First-principles data

HfZr3Co4Pt4In4 (P-43m), spins up-up-down-down
functional: HSE06
remark: doubtful
energy relative to the parallel start: 0.584 meV per Co atom

monoclinic Mg2CoCu3O6 (Pm), spins up-up-down
functional: LDA
remark: doubtful
energy relative to the parallel start: -0.777 meV per Co atom